Calculated properties

[r2SCAN+rVV10] Ga5SnSb3Te [P1, No. 1]: mean atomic volume = 28.9 Å^3/atom